DFT results

compound; case; theory; remark; result
interstitial C at the asymmetric 70° grain boundary (10 -6 -4 1)/(8 -6 -2 -9) in hcp Ru; site ranked 1 of 94 from the most stable by a learned potential, 0.99 solute atoms per nm²; PBEsol + Landauer transport; the same calculation in r2SCAN missed its lab check on pure metals' clean boundaries; "impurity-induced excess boundary resistance (resistance × area) -0.025 fΩ m²; ASR (area-specific resistance) 0.738 fΩ m²; mean probability of electron backscattering into the (10 -6 -4 1) grain for incidence from that grain 50.7 %; mean probability of electron backscattering into the (8 -6 -2 -9) grain for incidence from that grain 56.7 %; Landauer–Büttiker conductance per unit area 0.7274 ×10¹⁵ S/m²"
C at the asymmetric 61.9° grain boundary (1 -5 5)/(-7 -1 1) (Σ17) in bcc Mo; lowest arrangement found, 2.82 solute atoms per nm²; r2SCAN + Landauer transport; this method missed its lab check on pure metals' clean boundaries; "impurity-induced excess boundary resistance (resistance × area) 0.157 fΩ m²; ASR (area-specific resistance) 1.11 fΩ m²; mean probability of electron backscattering into the (1 -5 5) grain for incidence from that grain 55.9 %; mean probability of electron backscattering into the (-7 -1 1) grain for incidence from that grain 58.3 %; Landauer–Büttiker conductance per unit area 0.5153 ×10¹⁵ S/m²"
Ru-doped Σ9 (221)[1-10] symmetric tilt grain boundary in fcc Cu; substituting for Cu, 5.21 solute atoms per nm²; PBEsol + Landauer transport; "the same calculation in r2SCAN missed its lab check on pure metals' clean boundaries; the solute hardly binds there; the solute's site lies off the boundary plane; may not be converged"; "impurity-induced excess boundary resistance (resistance × area) 0.364 fΩ m²; ASR (area-specific resistance) 0.610 fΩ m²; ⟨R⟩, average electron reflection probability 41.1 %; Landauer–Büttiker conductance per unit area 0.6730 ×10¹⁵ S/m²"